Calculations on RbSeO4F (No. 2) with DFT (r2SCAN) yield a calculated E_g of 3.61 eV.
Calculations on ZrSnO3 (No. 38) ((010) biaxial strain, ε_∥ = +1%, ε_⊥ = 0) with hybrid DFT (HSE06) yield a calculated minimum vertical band gap of 3.464 eV, a hole effective mass (harmonic mean over directions) of 0.571 m0, a strain-induced change in total energy of 1.952 meV/atom and a mean biaxial stress (tension positive) of 2.536 GPa.
Calculations on Ni4Pd4Fe (No. 12) ((100) biaxial strain, ε_∥ = +2%, ε_⊥ = 0) with DFT-PBEsol yield a mean nearest-neighbor separation of 2.563 angstrom, a minimum first-shell distance around Fe of 2.609 angstrom and a largest Fe–ligand distance in the first coordination shell of 2.722 angstrom.
Calculations on Cu2Pt3Mo (No. 123) (-1% biaxial strain parallel to (001)) with DFT-PBEsol yield a volume of 13.7 A^3/atom.